MnPt (110) on top of InGaSb$_{2}$ (100) [zincblende (110)] was studied in r2SCAN+rVV10 (remark: this method failed a lab check: work of separation), where its work of separation equals 2.01 J/m².
Within r2SCAN+rVV10, TbHg (111) on top of Ru (0001) is found to have a work of separation of 3.14 J/m², a shortest distance across of 2.69 Å and a contact potential of -2.29 eV.
P63mc ZnO(11-20) on I4/mmm K2HgO2(001) was studied in r2SCAN+rVV10, where its work of separation equals 0.850 J/m², its shortest distance across equals 2.22 Å and its interface dipole equals 4.19 eV.
the monoclinic Al$_{2}$O$_{3}$ (100)/BaWO$_{4}$ (001) heterointerface was studied in r2SCAN+rVV10 with HSE06 band edges, where its valence offset (film less substrate) equals 0.770 eV and its conduction offset (film less substrate) equals 1.19 eV.
Within r2SCAN+rVV10 with HSE06 band edges, GdSb (100)/SrMg$_{2}$N$_{2}$ (0001), coincidence cell 3 (remark: this method failed a lab check: a barrier's change between two metals on one substrate; 4f levels left out) is found to have an electron barrier of 1.48 eV and a hole barrier of 1.47 eV.
Within r2SCAN with HSE06 band edges, YSb deposited on CdTe (110) (remark: this method failed a lab check: a barrier's change between two contacts on one III–V crystal; this method failed a lab check: a barrier's change between two nitrides or other such compounds on Si or Ge) is found to have an electron barrier of -0.492 eV and a hole barrier of 1.74 eV.
Fm-3m Ir2P(111) on Fm-3m Cu(111), fit 3 was studied in r2SCAN+rVV10, where its work of separation equals 3.25 J/m², its shortest distance across equals 2.40 Å and its contact potential equals 0.0600 eV.
Within r2SCAN+rVV10, Bi$_{2}$MoO$_{6}$ (100) on top of ZnO (11$\bar{2}$0), coincidence cell 2 is found to have a work of separation of 1.47 J/m², a shortest distance across of 1.96 Å and an interface dipole of 0.463 eV.
Within HSE06+SOC, InAs/In0.5Al0.5As0.5Sb0.5 on In0.625Al0.375As(001) is found to have an electron barrier from the first layer into the second of 0.937 eV, a hole barrier from the first layer into the second of -0.185 eV, a computed first layer's gap of 0.319 eV and a computed second layer's gap of 1.07 eV.
Within r2SCAN+rVV10, TaO$_{2}$ (100) on top of Nb$_{2}$O$_{5}$ (100) (remark: this method failed a lab check: work of separation) is found to have a work of separation of 2.38 J/m².
Within r2SCAN+rVV10 with HSE06 band edges, the MgO (100)/HfPdSn (110) heterointerface, coincidence cell 3 is found to have a valence offset (film less substrate) of -3.48 eV and a conduction offset (film less substrate) of 2.64 eV.
Within r²SCAN, SiO$_{2}$/HfO$_{2}$ (amorphous, oxide dipole layer with Tb/Mg = 75/25) (remark: a learned potential made the glass) is found to have a threshold shift of -0.389 V, an added thickness of 2.32 Å and an energy per cation from its crystalline oxide of -0.027 eV.
Within r2SCAN+rVV10 with HSE06 band edges, LaZn (111)/hexagonal MoTe$_{2}$ (0001) (remark: this method failed a lab check: a barrier's change between two metals on one substrate) is found to have an electron barrier of 0.268 eV and a hole barrier of 0.940 eV.
Within r2SCAN+rVV10, P-4m2 Ga2AsP(100) [zincblende (110)] on Fm-3m LuN(100) is found to have a work of separation of 0.744 J/m², a shortest distance across of 2.03 Å and an interface dipole of 1.35 eV.
Within HSE06+SOC, the MgS$_{1-x}$Se$_{x}$ (x = 0.5)/In$_{0.9375}$Al$_{0.0625}$As$_{0.5}$P$_{0.5}$ heterojunction, (110) orientation, at the in-plane lattice constant of InP is found to have a hole barrier from the first layer into the second of -1.83 eV, a computed first layer's gap of 3.65 eV and a computed second layer's gap of 0.998 eV.
Al (110) on top of BaSiN$_{2}$ (010) was studied in r2SCAN+rVV10 (remark: this method failed a lab check: work of separation), where its work of separation equals 0.711 J/m².